DFT results

HSE06 on r2SCAN geometries predicts that the recoil ejection of SiCl from the surface of Cl-passivated 2×1 Si(100) surface with each dimer atom capped by a single Cl (θ = 50° from the outward normal, φ random over open azimuths, SiCl kicked as a whole, 3 Si-Si surface bonds, Si 1.94 Å beneath the highest atom, 1.18 nm² cell, T = 0 K) (remark: the same calculation in r2SCAN missed its lab check on differences between elements' cohesive energies) has an unrelaxed removal energy of neutral SiCl (all atoms fixed) of 6.27 eV.
r2SCAN+rVV10 on r2SCAN geometries predicts that the recoil ejection of Cl from the surface of NH2- and NH-bearing amorphous Si3N4 in reconstructed form, with HCl added at 0.9 per nm² (Cl coordinated to 1 Si of the surface, topmost atom 0.42 Å higher, Cl kicked straight out along the normal, lateral cell area 1.16 nm², 0 K) (remark: not checked against measurements; a learned potential made the glass) has an unrelaxed removal energy of neutral Cl (all atoms fixed) of 5.13 eV.
PBEsol on r2SCAN geometries gives the recoil ejection of AlF from the surface of initially clean Al(110) surface with F at a coverage of 6.7 × 10¹⁴ cm⁻² (surface-normal impulse toward the vacuum on all of AlF, linked to the slab by 4 Al–F bonds, its Al located 1.64 Å below the uppermost atom, 0.90 nm² cell at 0 K) (remark: the same calculation in r2SCAN missed its lab check on differences between elements' cohesive energies) an unrelaxed removal energy of neutral AlF (all atoms fixed) of 6.22 eV.
PBEsol on r2SCAN geometries predicts that the recoil ejection of HfF4 from the surface of fluorinated monoclinic HfO2(-111), with 18.3 F per nm², then modified (O replaced by 2 F: 2.3 per nm²) (HfF4 with its shared ligands kicked outward normal to the surface, its Hf bonded to 3 surface F atoms and its F atoms making 2 bonds to surface Hf, Hf 1.52 Å under the uppermost atom, 1.31 nm², 0 K) (remark: not checked against measurements) has an unrelaxed removal energy of neutral HfF4 (all atoms fixed) of 10.01 eV.